Simulation summary

gas-phase dissociative ionization e⁻ + GaMe2I → GaMeI⁺ + CH3 + 2 e⁻ | CCSD(T)//ωB97X-D3(BJ) (remark: not checked against measurements) | 0 K thermochemical threshold energy: 9.85 eV
P-doped (11-23)[1-100] symmetric tilt GB in hcp Ru, optimal segregation site, A = 0.83 nm² per solute atom | DFT-r2SCAN | shortest P-Ru distance from the solute: 2.40 Å | Bader charge of the P solute: -0.28 e | volume of the Voronoi polyhedron around the P solute: 13.8 Å^3
monoclinic zirconia, defect pair of C at the O position and C at the O position, minimum-energy configuration at every charge state | DFT-r2SCAN (remark: not checked against measurements) | minimum principal component of the elastic dipole tensor for q = 0 (positive = expansive): 2.1 eV | intermediate eigenvalue of the elastic dipole tensor in charge state 0 (positive for lattice expansion): 8.4 eV | largest eigenvalue of the defect force-dipole tensor at charge 0 (positive when the defect expands the lattice): 19.8 eV
O dangling bond on an O with a single Hf neighbor near the interface of amorphous HfO2 on single-layer WS2, 1.4 Å into the amorphous HfO2 from interface 1, total charge 0, reaction: O-H + H′2 → O-H′ + HH′ | r2SCAN+rVV10 (remark: one path at one site in one model; not checked against measurements) | reaction energy, ΔE: 0.07 eV
amorphous HfO2 with 6.7 OH per nm², MoO2Cl2 adsorbed on a full inhibitor layer of aniline (bound by aniline + OH* → C6H6N* + H2O; 4.2 per nm²), 1.19 nm² cell | transition-state theory on optB88-vdW//r2SCAN+rVV10 (remark: not checked against measurements; one patch of a glass that a learned potential made; with estimated vibrations) | log10 of the first-order rate constant for molecular desorption in s⁻¹ at 250 °C: 12.2
an O vacancy with added N near the interface of amorphous Al2O3 on amorphous InGaZnO4, 0.4 Å into the amorphous Al2O3 from interface 2 | TASK (remark: one site in one model; includes a wider rearrangement of the stack; an unsure charge correction; the same calculation in HSE06 missed its lab check) | thermodynamic charge-state transition energy (+4/+2) measured from the valence band top of amorphous InGaZnO4: 0.82 eV
hydroxylated wurtzite ZnO(0001), with 5.6 bridging OH per nm², reaction O-H* + SnI4 → O-SnI3* + HI (first ligand exchange), 1.08 nm² cell | RPBE//r2SCAN+rVV10 (remark: not checked against measurements; the polar slab has an unscreened field) | adsorption energy before reaction, E(adsorbed) − E(separated): -0.98 eV | reaction energy after desorption of the gaseous product, relative to the separated reactants: 0.26 eV | product-complex energy relative to the separated reactants (products adsorbed, not yet desorbed): 0.53 eV | desorption energy of the gaseous product: -0.26 eV
pair of neutral Ag and Tl atoms in vacuum, lowest-energy state found, μ > 0 for Tl(δ+) polarity | scalar-relativistic r2SCAN | μ at 1.5 Å separation: 0.58 D | μ at 1.6 Å separation: 0.48 D | μ at 1.8 Å separation: 0.92 D | μ at 2 Å separation: 0.97 D | μ at 2.2 Å separation: 1.13 D | μ at 2.4 Å separation: 1.43 D